| crystal | case | functional | remark | result |
|---|---|---|---|---|
| AlCpI2 adsorbed on Al-terminated NiAl(100) | - | detailed balance with unit sticking on rev-vdW-DF2 | this method missed its lab check on binding energies; an adsorbate's ring lies on the surface, and has nearly left its metal | log10 of the desorption rate constant in s⁻¹ (200 °C) -17.8; log10 of the desorption rate constant in s⁻¹ (300 °C) -11.3; log10 of the desorption rate constant in s⁻¹ (400 °C) -6.7 |
| cyclo[CH(SiI3)CHCHCHCH] adsorbed on Si-terminated ZrSi2(021) (axes c < a < b) | - | detailed balance with unit sticking on rev-vdW-DF2 | this method missed its lab check on binding energies | log10 of the desorption rate constant in s⁻¹ (200 °C) 2.1; log10 of the desorption rate constant in s⁻¹ (300 °C) 5.2; log10 of the desorption rate constant in s⁻¹ (400 °C) 7.3 |
| O2 on Ir(100) | - | detailed balance with unit sticking on RPBE//rev-vdW-DF2 | the same calculation in rev-vdW-DF2 missed its lab check on binding energies | log10 of the desorption rate constant in s⁻¹ (200 °C) 3.2; log10 of the desorption rate constant in s⁻¹ (300 °C) 5.5; log10 of the desorption rate constant in s⁻¹ (400 °C) 7.1 |
| MoOBr on Si-terminated Mo5Si3(110) | - | detailed balance with unit sticking on rev-vdW-DF2 | this method missed its lab check on binding energies | log10 of the desorption rate constant in s⁻¹ (200 °C) -35.0; log10 of the desorption rate constant in s⁻¹ (300 °C) -25.6; log10 of the desorption rate constant in s⁻¹ (400 °C) -19.0 |
| CF2CCHC(CF2)OH adsorbed on Al/Cu-terminated θ-CuAl2(101) | - | detailed balance with unit sticking on optB88-vdW//rev-vdW-DF2 | the same calculation in rev-vdW-DF2 missed its lab check on binding energies | log10 of the desorption rate constant in s⁻¹ (200 °C) -6.0; log10 of the desorption rate constant in s⁻¹ (300 °C) -1.6; log10 of the desorption rate constant in s⁻¹ (400 °C) 1.5 |
| Al(EtCp) adsorbed on Al-terminated Ni2Al3(10-11) | - | detailed balance with unit sticking on RPBE//rev-vdW-DF2 | the same calculation in rev-vdW-DF2 missed its lab check on binding energies | log10 of the desorption rate constant in s⁻¹ (200 °C) 4.7; log10 of the desorption rate constant in s⁻¹ (300 °C) 6.9; log10 of the desorption rate constant in s⁻¹ (400 °C) 8.3 |
| Ru(Me-amd)2(CO)2 adsorbed on Al-terminated RuAl(100) | Me-amd: N,N'-dimethylacetamidinate | detailed balance with unit sticking on optB88-vdW//rev-vdW-DF2 | the same calculation in rev-vdW-DF2 missed its lab check on binding energies | log10 of the desorption rate constant in s⁻¹ (300 °C) 0.8 |
| CH2CNH on Al/Cu-terminated η2-CuAl(001) (axis setting b < c < a) | - | detailed balance with unit sticking on optB88-vdW//rev-vdW-DF2 | the same calculation in rev-vdW-DF2 missed its lab check on binding energies | log10 of the desorption rate constant in s⁻¹ (200 °C) -11.6; log10 of the desorption rate constant in s⁻¹ (300 °C) -6.4; log10 of the desorption rate constant in s⁻¹ (400 °C) -2.7 |